Calculated properties

When a molybdenum substitutional on vanadium (Mo(V)) in MgVO2 (I41/amd) (1 in 8) is calculated with r2SCAN-L, the total spin moment per cell is 1 μ_B and the highest spin moment of any atom is 2.487 μ_B.
We ran TASK on the (001) TaAuAl surface (P4/nmm) (8.7 Å film) and found that its calculated VBM–CBM gap is 0.00 eV.
We ran r2SCAN on a zinc substitutional on gallium (Zn(Ga)) in ReGaSi (P4/nmm) (1 in 16) and found that its calculated max. energy gap near EF is 0.349 eV and its calculated energy of the lowest unoccupied state relative to the highest occupied state is 0.000 eV.
We ran LDA on SrIn8 (I4/mmm) (remark: doubtful: it includes the strain energy of another functional's geometry) and found that its formation energy is -0.16 eV atom⁻¹.
When CaMgLa2 (P4/mmm) is calculated with r2SCAN+D3(BJ)-ATM, the formation energy is -0.02 eV atom⁻¹.
When the (11-20) surface of LiTbSe2 (R-3m) (6.0 Å film) is calculated with PBEsol, the magnetization M is 1.50 μ_B/atom.
We ran r2SCAN+SOC on ScNi2In (Fm-3m) and found that its DOS near EF (about ±0.4 eV) is 0.653 states/eV per atom.
We ran r2SCAN on TiTa2Nb2C4 (Cm) and found that its average nearest-neighbor distance around Nb (CN = 5) is 2.213 Å and its average nearest-neighbor distance around Ta (CN = 5) is 2.205 Å.
When La3Pt3Ge (P-1) is calculated with r2SCAN+rVV10, the DOS near EF (about ±0.4 eV) is 0.704 states/eV per atom.
When an iodine substitutional on bromine (I(Br)) in lithium bromide (F-43m) (1 in 27) is calculated with r2SCAN, the substitutional energy is 0.72 eV.
When the (10-10) RhCo2NiAl4 surface (R-3m) (4.7 Å film) is calculated with HSE06, the magnetization M is 0.40 μ_B/atom.
We ran PBEsol on a neutral selenium self-interstitial (Se(i)) in ordered CdSe0.625Te0.375 (P3m1) (48-atom cell, from the pure elements) and found that its formation enthalpy is 1.25 eV.